{"formula": "amorphous In-Zn mixed oxide with a molar In-to-Zn ratio of 1:3", "case": "O atom (bonded to 1 In and 2 Zn; 2.65 Å from the defect) at an O vacancy holding two H (charge 0; as two H on metals; the missing O was bonded to 1 In and 3 Zn; nearest metals Zn at 2.1 Å, Zn at 2.1 Å, Zn at 2.3 Å, In at 2.3 Å and Zn at 3.2 Å)", "xc": "LAK on r²SCAN geometries", "remark": "such values missed their lab check; a learned potential made the glass", "quadrupole coupling C_Q of ¹⁷O [MHz]": 4.55}
{"formula": "a-InGaZnO₄ (cooling rate 3 K/ps)", "case": "12 O atoms (those within 4 Å of the defect) at interstitial H (charge -1; as H on metal; nearest metals Zn at 1.7 Å, In at 2.0 Å, Ga at 2.4 Å, Zn at 3.0 Å and Ga at 3.1 Å)", "xc": "r2SCAN meta-GGA", "remark": "not checked against measurements; a learned potential made the glass; usually not the lowest form at this charge; without the cell's charged background, about 0.2 eV higher per unit of positive charge", "mean initial-state O 1s binding-energy shift (relative to the same atoms without the defect) [eV]": -0.27}
{"formula": "the gas-phase reaction GeMe3F → GeMe2F + Me", "xc": "a collision-limit estimate on ωB97M-V//PBE0-D3(BJ)", "remark": "not checked against measurements", "log10 of an upper bound on the high-pressure rate constant in s⁻¹ (200 °C)": -18.6, "log10 of an upper bound on the high-pressure rate constant in s⁻¹ (300 °C)": -12.1, "log10 of an upper bound on the high-pressure rate constant in s⁻¹ (400 °C)": -7.5}
{"formula": "second transition state in the aqueous oxidation of the Si-H bond of Si(GeH3)2(OH)-H (a cluster model of SiGe) by H2O2", "case": "3 further explicit waters, etchant at 1 mol/L, multistep oxidation; at this point: H-O forms, Si-H breaks, O-O breaks and H transfer", "xc": "B3LYP-D4/C-PCM", "Si-H distance (bond to the leaving group) [Å]": 1.549, "magnitude of the imaginary frequency [cm-1]": 538}
{"formula": "fluorinated rutile TiO₂(110) surface with 5.2 terminal and 5.2 bridging F atoms per nm²", "case": "etch step *TiF + *O + HF(g) + HF(g) → *TiF-F + *O-H + HF(g) (HF splitting its H-F bond over TiF and O, with a second HF as the proton's relay), 1.15 nm^2 surface supercell", "xc": "r²SCAN+rVV10", "remark": "not checked against measurements; a better way to the gas may need less; sensitive to the slab's thickness; the surface is metastable, as it has a lower form", "overall barrier (largest rise from any state to a later one, desorption included) [eV]": 1.36}
{"formula": "gaseous Ta(iPr)Cl4⁺", "case": "doublet, cation of: tetrachloro(isopropyl)tantalum", "xc": "ωB97X-D3(BJ)", "zero-point energy [eV]": 2.657}
{"formula": "ordered Hf₀.₅Zr₀.₅O₂", "sg": "Pc", "case": "Cu dopant on a Hf site, polar orthorhombic phase, alternating Hf/Zr (001) layers, charge state -2, S = 1/2, approximately C1 symmetry", "xc": "HSE06 hybrid DFT", "net spin on all the Cu atoms [electrons]": 0.78, "net spin on all the Hf atoms [electrons]": 0.00, "net spin on all the O atoms [electrons]": 0.21, "net spin on all the Zr atoms [electrons]": 0.00}
{"formula": "CH₂CO on the (111) surface of iridium precovered with 15.5 zinc atoms per nm²", "case": "cell cross-section 1.03 nm^2", "xc": "rev-vdW-DF2", "remark": "this method missed its lab check on clean surfaces", "adsorption energy (negative if bound) [eV]": -0.36, "change in adsorption energy from the clean surface (positive if weaker) [eV]": 1.48}
{"formula": "delta-gallium", "case": "structure optimized with r2SCAN", "xc": "LAK + Boltzmann transport with a constant mean free path", "remark": "the same calculation in r2SCAN missed its lab check; the mean Hall coefficient's sign depends on the scattering that is assumed", "ordinary weak-field Hall coefficient at 295 K (negative if electron-like) (field along a) [×10⁻¹⁰ m³/C]": -0.257, "ordinary weak-field Hall coefficient at 295 K (negative if electron-like) (field along c) [×10⁻¹⁰ m³/C]": -0.675, "ordinary weak-field Hall coefficient at 295 K (negative if electron-like) (averaged over directions) [×10⁻¹⁰ m³/C]": -0.397}
{"formula": "tetragonal (P42/nmc) phase of Hf₀.₅Zr₀.₅O₂ doped with Co on 6.25% of cation sites, with 3.12% of the O sites vacant for charge compensation", "case": "stress-free, Hf₁₅Zr₁₅Co₂O₆₂ SQS supercell, one configuration", "xc": "DFT-LDA", "remark": "the same calculation in r2SCAN+rVV10 missed its lab check", "energy relative to the polar Pca21 phase [meV per formula unit]": -8.6}
{"formula": "gas-phase dissociative ionization e⁻ + AlH(iPr) → AlH⁺ + iPr + 2 e⁻", "xc": "PBE0-D3(BJ)//ωB97X-D3(BJ)", "remark": "not checked against measurements", "thermochemical threshold energy at 0 K [eV]": 9.71}
{"formula": "intermediate in the aqueous cleavage of the Si-C bond of Si(CH2SiH3)2(OH)-CH2SiH3 (a cluster model of SiC or SiCO) by F⁻", "case": "3 further explicit waters, etchant at 1 mol/L, associative path; at this point: adduct", "xc": "B3LYP-D4/C-PCM", "Si-C distance (bond to the leaving group) [Å]": 1.904, "Si-F distance (new bond) [Å]": 1.804, "angle between the new bond and the bond to the leaving group [degrees]": 89}
{"formula": "H₃O⁺-assisted hydrolysis of Ga(OH)₂(H₂O)–PH₂ (a cluster mimicking GaP) at the Ga–P bond in water", "case": "extra explicit H2O: 3, etchant: 1 mol/L, reaction type: hydrolysis", "xc": "ωB97M-V/SMD//B3LYP-D4", "remark": "this method missed its lab check; in ωB97M-V/SMD it lies below a neighboring minimum, so is no barrier from that side; includes the metal's uptake of water; the metal may hold too few waters", "Gibbs energy of the second transition state relative to the separated reactants (Ga-P breaks, 25 °C) [kJ/mol]": -3.2}
{"formula": "a-Al₂O₃ with a surface OH coverage of 7.2 per nm²", "case": "reaction CF3COOH → O2CCF3* + H*, 1.11 nm² supercell, gas pressure 10 Pa", "xc": "transition-state theory on rev-vdW-DF2//r²SCAN+rVV10", "remark": "this method missed its lab check on sticking probabilities; one patch of a glass that a learned potential made; other bonds change too; the product can fall back, so it assumes a further step that takes 1 s; the product is barely a minimum; the slab has a lower form; with estimated vibrations", "log10 of the net rate per site in s⁻¹, ignoring competing reactions (150 °C)": -2.0, "log10 of the net rate per site in s⁻¹, ignoring competing reactions (250 °C)": -3.8, "log10 of the net rate per site in s⁻¹, ignoring competing reactions (350 °C)": -5.5, "log10 of the net rate per site in s⁻¹, ignoring competing reactions (450 °C)": -6.7}
{"formula": "amorphous Ga-Zn mixed oxide with a molar Ga-to-Zn ratio of 1:2", "case": "O atom (bonded to 1 Ga and 2 Zn; 3.52 Å from the defect) at interstitial H (charge +1; as a hydroxyl; nearest metals Zn at 2.5 Å, Zn at 2.7 Å, Zn at 2.8 Å, Ga at 2.8 Å and Ga at 3.1 Å)", "xc": "LAK on r²SCAN geometries", "remark": "such values missed their lab check; a learned potential made the glass; includes a lasting rearrangement of the glass", "quadrupole coupling C_Q of ¹⁷O [MHz]": 4.34}
{"formula": "0.25 ML O(hcp)/Ru(0001)-(2×2)", "case": "Hf atom (bonded to 4 Br, and to O and 2 Ru of the surface) of intact adsorbed HfBr4, surface coverage 0.99 nm⁻²", "xc": "r²SCAN ΔSCF on r²SCAN+rVV10 geometries", "remark": "not checked against measurements; partly dissociated, with a bond stretched by over 18%; a bond of the surface opens; less sure for a transition metal in a compound", "core-level Hf 4f7/2 binding-energy shift (relative to Hf bonded to 4 Br in gaseous HfBr4, after adding the adsorbate-free surface's work function) [eV]": -2.86, "initial-state part of the Hf 4f7/2 shift (relative to Hf bonded to 4 Br in gaseous HfBr4, after adding the adsorbate-free surface's work function) [eV]": -0.39, "final-state (screening) part of the Hf 4f7/2 shift (relative to Hf bonded to 4 Br in gaseous HfBr4, after adding the adsorbate-free surface's work function) [eV]": -2.47}